1. Rb3Ac(BO3)2 (P-3m1, No. 164): r²SCAN average electron effective mass 0.50 m_e
2. RbInVBr6 (P-31c): r2SCAN+U+rVV10 average electron effective mass 1.10 m_e